DFT results

| crystal | functional | remark | result |
|---|---|---|---|
| Ti_ad on free-standing ML GaSe | r2SCAN+rVV10 | - | q at E_F = E_VBM + E_g/2 0.00 e |
| NH on P's site in free-standing monolayer phosphorene | dielectric-dependent range-separated hybrid r2SCAN | - | q at E_F = E_VBM + E_g/2 0.00 e; highest thermodynamically stable charge state 1 e; stable charge state, min. -1 e |
| isolated molybdenum adatom on an unsupported 2H-MoSe2 monolayer | HSE06 | a charge is only barely stable | q at E_F = E_VBM + E_g/2 1 e; highest thermodynamically stable charge state 1 e; stable charge state, min. -1 e |
| Se-site Fe in free-standing 2H-WSe2 single layer | dielectric-dependent range-separated hybrid r2SCAN | - | q at E_F = E_VBM + E_g/2 0.00 e; highest thermodynamically stable charge state 1 e; stable charge state, min. -1 e |
| Au adatom on a freestanding 1T-phase ZrS2 monolayer | r2SCAN+rVV10 | - | q at E_F = E_VBM + E_g/2 1 e |
| vacancy of Mo beside O on S's site in free-standing monolayer 2H-MoS2 | rev-vdW-DF2 | - | q at E_F = E_VBM + E_g/2 0.00 e |
| W on S's site in free-standing monolayer WS2 (2H) under 4% biaxial tension | rev-vdW-DF2 | - | q at E_F = E_VBM + E_g/2 0.00 e |
| Mo-site P in free-standing 2H-MoTe2 single layer | HSE06 | - | q at E_F = E_VBM + E_g/2 0.00 e; highest thermodynamically stable charge state 1 e; stable charge state, min. -1 e |